* Ga$_3$CaSr (Cmcm): r2SCAN meta-GGA unscreened plasma frequency 3.16 eV, RMS Fermi velocity 4.66 ×10⁵ m/s, resistivity–mean free path product (ρλ) 23.7 ×10⁻¹⁶ Ω m², ħω_p,min 2.11 eV, largest principal plasma frequency 3.97 eV, best-axis ρλ 15.4 ×10⁻¹⁶ Ω m²
* Ga$_3$Ho (R-3m): r2SCAN meta-GGA unscreened plasma frequency 4.15 eV, RMS Fermi velocity 6.47 ×10⁵ m/s, resistivity–mean free path product (ρλ) 20.5 ×10⁻¹⁶ Ω m², ħω_p,min 3.84 eV, largest principal plasma frequency 4.72 eV, best-axis ρλ 17.2 ×10⁻¹⁶ Ω m²